First-principles data

NaBC (space group P-6m2) was studied in DFT (r2SCAN), where its volumetric mass density equals 2.68 g/cc, its formation energy with respect to competing phases equals 26 meV atom⁻¹ and its cohesive energy E_c equals 5.07 eV per atom.
orthorhombic Hf₂ON₂ (space group No. 73) was studied in DFT (r2SCAN), where its G equals 109 GPa and its Young's modulus of elasticity equals 283 GPa.